- Cu9Zn2Ge (P4/mmm): DFT (PBEsol) (remark: without LO-TO splitting) top optical phonon 241 cm-1
- TaCrPt₆ (P-6m2): DFT (PBEsol) (remark: without LO-TO splitting) top optical phonon 197 cm-1
- Fe2CoPt2Ni3 (Pmmm): EAM (force field) (remark: without LO-TO splitting) top optical phonon 279 cm-1
- C₆H₈F₄Hg₂N₂ (P-1): r²SCAN+D4 (remark: without LO-TO splitting) top optical phonon 3217 cm-1
- TlNa₄Cl₅ (Immm): vdW-DF-cx (remark: without LO-TO splitting) top optical phonon 226 cm-1
- NaCaP (F-43m): PBEsol+D3 (remark: without LO-TO splitting) top optical phonon 240 cm-1
- C₂H₄N₂S₂ (P2₁/c): r²SCAN+D3(BJ) (remark: without LO-TO splitting) top optical phonon 3239 cm-1
- Rh₃NiAl₄ (P4/mmm): DFT (PBEsol) (remark: without LO-TO splitting) top optical phonon 413 cm-1
- C₂H₂N₂S₂ (Pbca): rVV10 (remark: without LO-TO splitting) top optical phonon 3103 cm-1
- PuRh₃ (Pm-3m), +1.2% biaxial strain in the (111) plane: DFT (PBEsol) (remark: without LO-TO splitting) top optical phonon 179 cm-1
- SnIn₂Se₂Te₂ (I-4m2): PET-OMat-S (machine-learned potential) (remark: without LO-TO splitting) top optical phonon 183 cm-1
- Fe₂Pt₂CuNi₂ (C2/m): PET-OMat-S (machine-learned potential) (remark: without LO-TO splitting) top optical phonon 246 cm-1
- C₄H₈N₂OS (P2₁/c), at 2 GPa: r²SCAN+D3(BJ) (remark: without LO-TO splitting) top optical phonon 3541 cm-1
- Pb6SnSSe6 (R3m): DFT (PBEsol) (remark: without LO-TO splitting) top optical phonon 206 cm-1
- Ca₂IrPdZn (Imm2): PET-OMat-S (machine-learned potential) (remark: without LO-TO splitting) top optical phonon 216 cm-1
- C₄H₆N₄O₄ (R-3), at 6 GPa: rVV10 (remark: without LO-TO splitting) top optical phonon 3411 cm-1
- C₁₄Cl₈S₂ (P2₁/c): rVV10 (remark: without LO-TO splitting) top optical phonon 1528 cm-1
- LaSnAgN (Cmcm): SevenNet-l3i5 (machine-learned potential) (remark: without LO-TO splitting) top optical phonon 340 cm-1
- CaAlGe (P-6m2): DFT (PBEsol) (remark: without LO-TO splitting) top optical phonon 376 cm-1
- ordered YSc₀.₅Ga₀.₅N₂ (C2/m), on the lattice of Y2ScInN4: DFT (PBEsol) (remark: without LO-TO splitting) top optical phonon 555 cm-1
- Tb₃ZrAs₄ (Cmmm): PET-OMat-S (machine-learned potential) (remark: without LO-TO splitting) top optical phonon 202 cm-1
- CrCu3 (Pm-3m): DFT (PBEsol) (remark: not the ground state; without LO-TO splitting) top optical phonon 265 cm-1
- Cd2Zn3Se3Te2 (Cm): PET-OMAD-S+D3(BJ) (machine-learned potential) (remark: without LO-TO splitting) top optical phonon 226 cm-1
- Cs₂Ge₂Se₅ (P2₁/c): DFT (PBEsol) (remark: without LO-TO splitting) top optical phonon 322 cm-1